{"formula": "clean Ru(0001)", "case": "reaction Ru(EtCp)(dmpd) → C14H19Ru* + H* (by C-H scission; Ru(EtCp)(dmpd) = (2,4-dimethylpentadienyl)(ethylcyclopentadienyl)ruthenium) at a full inhibitor layer of 3-hexyne (bound by hexyne → C6H9* + ½ H2; 3.2 per nm²), 10 Pa gas pressure, 1.57 nm² cell", "xc": "transition-state theory on optB88-vdW//r²SCAN+rVV10", "remark": "not checked against measurements; a product has no bond to the surface, and might desorb; with estimated vibrations", "log10 k_r (reverse reaction, k_r in s⁻¹) at 250 °C": 3.0}
{"formula": "NH2/NH-terminated β-Si3N4(0001) (6.0 NH2 nm⁻², 6.0 NH nm⁻²)", "case": "reaction N-MoF5* + NH3 → N-MoF4(NH2)* + HF (co-reactant's ligand exchange; following N-H* + MoF6 → N-MoF5* + HF; the grafted Mo is bonded to one N of the surface; one surface proton has also moved), 1.50 nm² simulation cell", "xc": "transition-state theory on RPBE//r²SCAN+rVV10", "remark": "r2SCAN+rVV10 missed its lab check on barriers; the products lie above the transition state; the saddle may be that of another motion", "log10 of the number of barrier crossings per second per free site from the gas at 1 Torr, 100 °C": -11.5, "log10 of the number of barrier crossings per second per free site from the gas at 1 Torr, 200 °C": -9.0, "log10 of the number of barrier crossings per second per free site from the gas at 1 Torr, 300 °C": -7.3, "log10 of the number of barrier crossings per second per free site from the gas at 1 Torr, 400 °C": -6.1}
{"formula": "wurtzite aluminium nitride", "sg": "P6_3mc, hexagonal", "case": "Si(N) center, in the q = -1 charge state", "xc": "r2SCAN", "interatomic separation r(Si-Al) for the 3 Al atoms closest to Si [angstrom]": 2.18, "harmonic silicon–aluminum stretch constant for the 3 closest aluminum atoms [eV/Å²]": 15.5, "Si–Al distance (4th nearest Al atom) [angstrom]": 2.23, "bond-stretching force constant k between Si and its 4th closest Al atom [eV/Å²]": 12.9}
{"formula": "reaction MoCp(NO)* → Mo(Cp)* + NO* on Mo(110)", "xc": "harmonic transition-state theory on rev-vdW-DF2", "remark": "this method missed its lab check on barriers; only an estimate, as no saddle converged", "log10 k_fwd (s⁻¹) at 200 °C": 2.6, "log10 k_fwd (s⁻¹) at 300 °C": 4.5, "log10 k_fwd (s⁻¹) at 400 °C": 5.8, "log10 k_b (s⁻¹ per site, unit coverages) at 300 °C": 5.5}
{"formula": "the aqueous cleavage of the Si-O bond of Si(CH(CH3)2)(OH)2-OSiH3 (a cluster model of a low-k film or a silane's monolayer) by HF", "case": "3 further explicit waters, etchant at 1 mol/L, associative path", "xc": "B3LYP-D4/C-PCM", "remark": "this method missed its lab check", "Gibbs free energy at 25 °C of the upper point relative to the lower point (points taken from the ωB97M-V barrier) [kJ mol⁻¹]": 74.4}
{"formula": "an isolated pair of neutral Mn and Pb atoms", "case": "lowest electronic state found, relative to the separate atoms", "xc": "scalar-relativistic MP2", "remark": "not checked against measurements", "V(r = 0.35 Å) [eV]": 7431.6, "V(r = 0.8 Å) [eV]": 473.0, "V(r = 0.9 Å) [eV]": 296.6}
{"formula": "HfSiO4", "sg": "I41/amd", "case": "interstitial Zn", "xc": "r²SCAN with HSE06 band edges", "remark": "a lower state may be missing; a further charge may be stable", "highest stable charge state [e]": 2, "lower limit of the stable charge states [e]": -2}
{"formula": "HfZrO4", "sg": "Pc", "case": "Cu on Hf's site, net spin 1 μB at charge -2 and 0 μB at charge -3", "xc": "DD-r²SCAN", "remark": "the host also self-traps holes; such barriers missed their lab check, and real ones can be far lower", "Marcus barrier for valence-band hole capture by the -3 charge state [eV]": 2.26}
{"formula": "gaseous HfCl(OH)2⁺", "case": "singlet, cation of: chlorodihydroxohafnium", "xc": "ωB97X-D3(BJ)", "Hirshfeld charge on Hf [e]": 1.25, "Hirshfeld charge on Cl [e]": -0.09, "Hirshfeld q(OH) per ligand [e]": -0.08}
{"formula": "OH-terminated amorphous SiO2 (4.1 OH nm⁻²)", "case": "H2 adsorbed on a full inhibitor layer of ethanol (bound by EtOH + OH* → C2H5O* + H2O; 3.4 per nm²), 10 Pa gas pressure, 1.45 nm² cell", "xc": "transition-state theory on rev-vdW-DF2//r²SCAN+rVV10", "remark": "r2SCAN+rVV10 missed its lab check on layers' densities and losses; one patch of a glass that a learned potential made; the slab has a lower form", "log10(equilibrium coverage) of the molecularly adsorbed species at 250 °C, as a fraction of sites and with reactions neglected": -6.8}
{"formula": "gas-phase reaction Sn(iBu)Cl3 → SnCl3 + iBu", "xc": "ωB97M-V//PBE0-D3(BJ)", "enthalpy of bond dissociation at 298 K [kJ mol⁻¹]": 280.7, "free energy change ΔG for the reaction at 298 K, 1 bar [kJ mol⁻¹]": 224, "free energy change ΔG for the reaction at 500 K, 1 bar [kJ mol⁻¹]": 183, "free energy change ΔG for the reaction at 700 K, 1 bar [kJ mol⁻¹]": 142}
{"formula": "Si4O5N2 glass", "case": "reaction Si-N + HF → Si-F + H-N of one molecule with one Si-N bond, at one 1.73 Å bond picked as typical, with the attacked Si bonded to 2 O and 2 N, and the leaving N to 3 Si at angles of 107° and 129° to the bond, in the product", "xc": "r²SCAN+rVV10", "remark": "a learned potential made the glass; the attacked bond doesn't fully break", "Bader charge on the attacked Si atom [e]": 3.21, "Bader charge q(N) of the leaving atom [e]": -2.04, "Bader charge of the fluorine from the molecule [e]": -0.86, "Bader charge of the transferred hydrogen [e]": 0.48}
{"formula": "Os (osmium)", "sg": "P6_3/mmc, hexagonal", "case": "free-standing (10-10) nanofilm (thickness 0.71 nm), 6-atomic-layer slab, Os-terminated on both sides with an unrelaxed first interlayer spacing of 0.79 Å", "xc": "RPBE on rescaled r²SCAN geometries", "remark": "functionals differ widely on its moments", "N(E_F) [states/(eV atom)]": 1.45}
{"formula": "exchange reaction MoOCl3(g) + AlH(CH3)2(g) → MoH(O)Cl2(g) + Al(CH3)2Cl(g)", "xc": "CCSD(T)//ωB97X-D3(BJ)", "remark": "not checked against measurements", "298 K reaction enthalpy [kJ mol⁻¹]": -88.8}
{"formula": "Br-substituted a-HfO2, 3.3 of the initial 6.7 OH per nm² exchanged for Br", "case": "in-plane supercell area: 1.20 nm2", "xc": "HSE06//r²SCAN+rVV10", "remark": "a rebuilt layer, which a real surface needn't reach; one patch of a glass that a learned potential made", "energy of the slab's highest occupied electronic state, with the vacuum level at zero [eV]": -7.45, "vacuum-aligned CBM energy of the slab [eV]": -2.60}
{"formula": "α-AlF3(01-12) (CN = 5 site)", "case": "reaction Al* + F* + Hacac(g) → Al(acac)* + HF(g) at a top Al atom (originally bonded to 5 F), in-plane supercell area: 1.92 nm2", "xc": "rev-vdW-DF2//r²SCAN+rVV10", "remark": "not checked against measurements", "ligand-uptake reaction energy [eV]": -1.02}
{"formula": "amorphous InGaZnO4 with a low mass density of 4.75 g cm⁻³", "case": "Ga atom (bonded to 4 O at 1.82 to 1.98 Å), pristine, quenched model 2", "xc": "r²SCAN with semicore states", "remark": "such values missed their lab check; a learned potential made the glass", "⁷¹Ga quadrupole coupling constant (C_Q) [MHz]": 28.9}
{"formula": "hydroxylated monoclinic ZrO2(-111) with 4.5 bridging OH nm⁻²", "case": "reaction O-H* + Hf(NEtMe)4 → O-Hf(NEtMe)3* + HNEtMe (Hf(NEtMe)4 = tetrakis(ethylmethylamido)hafnium), 1.33 nm² periodic slab model", "xc": "HSE06-D3(BJ)//r²SCAN+rVV10", "remark": "r2SCAN+rVV10 missed its lab check on barriers; includes a rearrangement of the surface", "activation barrier from the adsorbed state [eV]": 0.27}
{"formula": "polar orthorhombic (Pca21) HfO2 with La on 6.25% of the cation sites and compensating vacancies on 1.56% of the O sites", "case": "fully relaxed (zero stress), one Hf30La2O63 SQS realization, single ferroelectric domain, Voigt axes 1 ∥ long lattice vector and 3 ∥ P counted from fluorite", "xc": "r2SCAN", "remark": "not checked against measurements", "elastic stiffness coefficient c44 (Voigt notation) [GPa]": 90, "elastic stiffness coefficient c55 (Voigt notation) [GPa]": 78, "elastic stiffness coefficient c66 (Voigt notation) [GPa]": 115}
{"formula": "Zn,O-codoped wurtzite GaN with 8.33% of the cation sites occupied by Zn and 8.33% of the anion sites by O", "case": "zero stress, one Ga44Zn4N44O4 special quasirandom structure (SQS)", "xc": "LDA", "remark": "not checked against measurements", "open-circuit longitudinal sound velocity along the c axis [km s⁻¹]": 7.97}
{"formula": "amorphous indium-gallium oxide (1:5 In:Ga)", "case": "O atom (bonded to 1 In and 2 Ga; 3.39 Å from the defect) at an O vacancy (charge +2; the missing O was bonded to 2 In and 2 Ga; nearest metals Ga at 2.0 Å, In at 2.4 Å, In at 3.0 Å, Ga at 3.1 Å and In at 3.3 Å)", "xc": "HSE06 on r²SCAN geometries", "remark": "such values missed their lab check; a learned potential made the glass; includes a lasting rearrangement of the glass", "¹⁷O quadrupole coupling C_Q (eQV_zz/h) [MHz]": 5.77}
{"formula": "ligand dissociation (Al(CH3CH(CH2)CH3)3Br* → Al(CH3CH(CH2)CH3)2Br* + CH3CH(CH2)CH3*) on the Al termination of Al3Ti(110)", "xc": "rev-vdW-DF2", "remark": "this method missed its lab check; only an estimate, as no saddle converged", "activation energy from the adsorbed reactant [eV]": 0.45}
{"formula": "gas-phase reaction ZnH(NEt2) → Zn + HNEt2", "xc": "transition-state theory on r²SCAN-D4//PBE0-D3(BJ)", "remark": "not checked against measurements", "log10(k∞/s⁻¹) at 200 °C": -12.5, "log10(k∞/s⁻¹) at 300 °C": -8.0, "log10(k∞/s⁻¹) at 400 °C": -4.8}
{"formula": "electron-impact ion-pair formation from gas-phase SbHBr giving SbBr⁺ and H⁻", "xc": "B2GP-PLYP-D3(BJ)//ωB97X-D3(BJ)", "remark": "not checked against measurements", "thermochemical threshold at 0 K [eV]": 10.08}
{"formula": "amorphous In-Ga-Zn oxide (In:Ga:Zn = 4:1:1)", "case": "Zn atom (bonded to 4 O; 2.80 Å from the defect) at an O vacancy holding one H (charge +1; as H on metal; the missing O was bonded to 3 In and 1 Ga; nearest metals In at 2.2 Å, In at 2.3 Å, Zn at 2.8 Å, In at 2.8 Å and Ga at 3.3 Å)", "xc": "LAK on r²SCAN geometries", "remark": "such values missed their lab check; a learned potential made the glass", "C_Q(⁶⁷Zn) [MHz]": 41.4}
{"formula": "surface reaction CH3CO_ads → CH3_ads + CO_ads over Pt(111)", "xc": "optB88-vdW//rev-vdW-DF2", "remark": "the same calculation in rev-vdW-DF2 missed its lab check", "activation energy from the adsorbed reactant [eV]": 1.38}
{"formula": "gas-phase reaction Ta(iBu)F4 → TaHF4 + Me2C=CH2", "xc": "ωB97M(2)//PBE0-D3(BJ)", "remark": "not checked against measurements", "ΔH_298K for the reaction [kJ mol⁻¹]": 127.0}
{"formula": "MoS2", "sg": "P63/mmc", "case": "2H polytype, in tension along [2-1-10], other stresses relaxed", "xc": "r²SCAN+rVV10", "remark": "not checked against measurements; the structure may change to another form before the highest stress", "engineering tensile strain at peak stress [%]": 20}
{"formula": "dissociation of adsorbed MoOI into MoO* and I* on Si-terminated Mo3Si(110)", "xc": "RPBE//rev-vdW-DF2", "remark": "this method puts whole depositions too far uphill", "reaction energy with each species adsorbed separately [eV]": 0.41}
{"formula": "formation of CH2C* and H* from adsorbed CH3C on (010)-oriented ScSi with Sc/Si surface termination (Miller indices for c < a < b)", "xc": "r²SCAN+rVV10//rev-vdW-DF2", "remark": "not checked against measurements", "reaction energy with each species adsorbed separately [eV]": 0.05}
{"formula": "amorphous gallium-zinc oxide (5:1 Ga:Zn)", "case": "O atom (bonded to 3 Ga; to 2 Ga without the defect; 3.06 Å from the defect) at an O vacancy holding one H (charge -1; as H on metal; the missing O was bonded to 3 Ga; nearest metals Ga at 1.5 Å, Ga at 1.7 Å, Ga at 2.1 Å, Ga at 3.2 Å and Ga at 3.4 Å)", "xc": "HSE06 on r²SCAN geometries", "remark": "such values missed their lab check; a learned potential made the glass; metals trap two of the electrons, and in HSE06 such forms are almost never as stable as charge +1", "¹⁷O quadrupole coupling C_Q (eQV_zz/h) [MHz]": 5.90}
{"formula": "wet-etch reaction in which aqueous F⁻ breaks the Si-Si bond of silicon modeled as a Si(SiH3)2(OH)-SiH3 cluster", "case": "associative pathway, 2 additional explicit waters, etchant concentration 1 mol/L", "xc": "PBE0-D3(BJ)/SMD//B3LYP-D4", "remark": "this method missed its lab check; the change with temperature is unreliable", "log10 of the per-bond transition state theory rate in s⁻¹ at 80 °C in 1 M etchant": 3.7}